{"formula": "Cd1 Ge1 K2 S4", "sg": "I-4, tetragonal", "xc": "DFT-PBEsol", "m_e* [m_0]": 0.34}
{"formula": "Cd4 Hg2 S4 Se1 Te1", "sg": "P1, triclinic", "xc": "TPSS", "remark": "doubtful: it includes the strain energy of another functional's geometry", "formation energy from the elements [eV/atom]": -0.4}
{"formula": "Ag2 Sn1 Te4 Zn1", "sg": "I-42m, tetragonal", "xc": "DFT-PBEsol", "mean atomic volume [A^3/atom]": 31}
{"formula": "Al1 H1 K1 P1", "sg": "P63mc, hexagonal", "xc": "optPBE-vdW", "m_e* [m_0]": 0.45}
{"formula": "Al1 B1 Ga2 Sb4", "sg": "P3m1, trigonal", "xc": "DFT (LDA)", "mean atomic volume [A^3/atom]": 25}
{"formula": "YSc2In2N5", "sg": "R-3m", "xc": "DFT (r2SCAN)", "mean atomic volume [A^3/atom]": 13}
{"formula": "hexagonal Mn3Ge", "sg": "P63/mmc", "case": "+2.4% biaxial strain in the (0001) plane", "xc": "PET-OMat-S (machine-learned potential)", "ΔE vs. the undeformed cell [meV per atom]": 4.932, "⟨σ_∥⟩ (tension positive) [GPa]": 2.548}
{"formula": "Al1 Ru3 Ti2", "sg": "P4/mmm, tetragonal", "case": "+3.6% biaxial strain in the (001) plane, other dimensions held", "xc": "hybrid DFT (HSE06)", "ΔE vs. the undeformed cell [meV per atom]": 60.26, "⟨σ_∥⟩ (tension positive) [GPa]": 17.57}
{"formula": "As2 Cu3 W1", "sg": "P-4m2, tetragonal", "case": "on the lattice of CrCu3As2", "xc": "DFT (LDA)", "mean density of states in a window of roughly ±0.2 eV centred on E_F [states/eV per atom]": 0.274}
{"formula": "Ag2 Ta1 W3", "sg": "Cmmm, orthorhombic", "xc": "DFT-PBEsol", "mean atomic volume [A^3/atom]": 16}
{"formula": "CaYAg2Ge2", "sg": "P-3m1", "xc": "DFT-PBEsol", "elastic constant C33 [GPa]": 72.61, "elastic constant C44 [GPa]": 37.77, "Poisson's ratio (Voigt–Reuss–Hill average)": 0.243, "longitudinal wave speed c_L in a polycrystal [km s⁻¹]": 4.342, "speed of sound (shear waves, polycrystal) [km s⁻¹]": 2.529, "Debye temperature from elastic constants [K]": 302.7}
{"formula": "Al1 Au1", "sg": "P4/nmm, tetragonal", "xc": "DFT-PBEsol", "mean atomic volume [A^3/atom]": 17}